Simulation summary

| Compound | Space group | Case | Method | Remark | Energy of formation [eV] |
|---|---|---|---|---|---|
| MnCoF4 (manganese cobalt fluoride) | Cmm2 | neutral antisite manganese on the cobalt sublattice (MnCo), 24-atom supercell, referenced to the pure elements | LAK | doubtful: it includes the strain energy of another functional's geometry | -1.45 |
| Cu3TeS3Cl | Cm | neutral vacancy on the sulfur sublattice (VS) (site 2 of 2), biaxially strained by +0.5% in the (11-20) plane, supercell of 32 atoms, pure-element chemical potentials | DFT-r2SCAN | doubtful: it includes the strain energy of another functional's geometry | 1.18 |
| SnGeO2 | P4/nmm | neutral vacancy on the oxygen sublattice (VO) (next to 4 Sn), 32-atom supercell, referenced to the pure elements | SevenNet-0 (machine-learned potential) | doubtful: it includes the strain energy of another functional's geometry | 3.02 |
| 2H-CuInO2 | P63/mmc | neutral In vacancy, 32-atom cell, from the pure elements | SevenNet-0 (machine-learned potential) | - | 5.67 |
| Si2GeN4 | P21/m | neutral Si vacancy (site 1 of 2), 28-atom cell, from the pure elements | DFT-PBEsol | - | 11.91 |
| Pt2SSe3 | Pm | neutral vacancy on the selenium sublattice (VSe) (site 3 of 3), 24-atom supercell, referenced to the pure elements | PET-MAD-S 1.6 (machine-learned potential) | doubtful: it includes the strain energy of another functional's geometry | 1.85 |
| theta-TaN | P-6m2 | neutral hydrogen interstitial (H_i), N-rich case, periodic cell with 36 atoms | DFT-PBE | - | 1.12 |
| Rb4STe | R-3m | neutral Rb vacancy (4-fold site), 24-atom cell, from the pure elements | DFT-r2SCAN | - | 2.96 |
| InGaO3 (indium gallium oxide) | R32 | neutral vacancy on the indium sublattice (VIn), 40-atom supercell, referenced to the pure elements | MACE-MPA-0 (machine-learned potential) | - | 6.99 |
| NiMoP2 | P63/mmc | neutral Ni interstitial, 32-atom cell, from the pure elements | PET-OMat-S (machine-learned potential) | - | 0.84 |
| Ni3Al4 intermetallic | P-1 | neutral vacancy on the aluminum sublattice (VAl) (site 1 of 2), Al-rich case, periodic cell with 35 atoms | PET-OMAD-S (machine-learned potential) | - | 2.63 |
| MgZnO2 (magnesium zinc oxide) | P3m1 | neutral vacancy on the oxygen sublattice (VO) (next to 4 Zn), 32-atom supercell, referenced to the pure elements | DFT-r2SCAN | - | 4.25 |